First-principles data

At the HSE06 at r2SCAN's lattice level, the Hf–N complex (Hf(La)–N(O)) in A-type lanthanum(III) oxide (charge 0, at a 4-fold site of O, C3v symmetry) shows a length of the defect's N-Hf bond of 1.944 Å.